DFT results

Crystal, Space group, System, Theory, Result, observed
Ga3AlP3Sb, P3m1, -, GFN1-xTB (tight binding), lowest ω_opt(Γ) (< 0 if imaginary) 30.08 1/cm, -
Au2InSb, R-3m, uniaxially strained by +2.4% along [1-100], r2SCAN, lowest ω_opt(Γ) (< 0 if imaginary) 73.94 1/cm, -
TaFeNiAl, F-43m, -, PET-OMat-S (machine-learned potential), lowest ω_opt(Γ) (< 0 if imaginary) 179.9 1/cm, -
PbZr2Ba3O9, P-3m1, -0.75% (0001) biaxial strain, r2SCAN, lowest ω_opt(Γ) (< 0 if imaginary) 77.59 1/cm; mean high-frequency relative permittivity 4.612; orientationally averaged refractive index in the long-wavelength limit 2.148; Δn (ne − no) 0.007, -
Al4BP4Sb, R3m, at 3 GPa, r2SCAN, lowest ω_opt(Γ) (< 0 if imaginary) 45.87 1/cm, -
BaSiP2O8, C2/m, under 3 GPa, PBEsol, lowest ω_opt(Γ) (< 0 if imaginary) 90.12 1/cm; mean high-frequency relative permittivity 2.957; orientationally averaged refractive index in the long-wavelength limit 1.720, -
Zn4Si, I-42m, -, PET-OMat-S (machine-learned potential), lowest ω_opt(Γ) (< 0 if imaginary) -47.55 1/cm, -
SnC6Si, P3m1, -, PET-OMat-S (machine-learned potential), lowest ω_opt(Γ) (< 0 if imaginary) 105.7 1/cm, -
Ta2Cr2C3, C2/m, "(010) in-plane biaxial strain of +3%, no out-of-plane cell relaxation", r2SCAN, lowest ω_opt(Γ) (< 0 if imaginary) 114.6 1/cm, -
In3Cd3P3Se2S, Cm, under 1.5 GPa, PBEsol, lowest ω_opt(Γ) (< 0 if imaginary) 40.28 1/cm, -
Al2IBr, C2/m, -, PET-OMat-S+D3(BJ) (machine-learned potential), lowest ω_opt(Γ) (< 0 if imaginary) 21.33 1/cm, -
Zr3Cd2O8, C2/m, uniaxially strained by -0.8% along [001], PBEsol, lowest ω_opt(Γ) (< 0 if imaginary) 87.57 1/cm; mean high-frequency relative permittivity 4.563; orientationally averaged refractive index in the long-wavelength limit 2.136, -
Al2GaZr, I4/mmm, under 5 GPa, MACE-MPA-0 (machine-learned potential), lowest ω_opt(Γ) (< 0 if imaginary) 78.23 1/cm, -
Al2In3P2As3, Imm2, -, r2SCAN, lowest ω_opt(Γ) (< 0 if imaginary) 48.23 1/cm, -
full-Heusler Pd2LiSi, -, -, PBEsol, lowest ω_opt(Γ) (< 0 if imaginary) 146.1 1/cm, -
2H-silicon carbide, -, [1-100]–[0001] shear strain: +3%, PBEsol, "lowest ω_opt(Γ) (< 0 if imaginary) 253.1 1/cm; lattice thermal conductivity at 300 K, averaged over x, y and z 482.0 W/(m K); κph(300 K) perpendicular to the c axis 504.1 W/(m K); c-axis κ_lat at 300 K 437.8 W/(m K); average lattice thermal conductivity of the isotopically pure crystal at 300 K 544.8 W/(m K)", "unstrained SiC (4H, P63mc): thermal conductivity = 345 W/(m K) (single crystal, along c, 300 K, semi-insulating); unstrained SiC (6H, P63mc): thermal conductivity = 5 W/(cm K); unstrained SiC (hexagonal α, P63mc): thermal conductivity = 490 W/(m K) (single crystal, in the basal plane, 298 K)"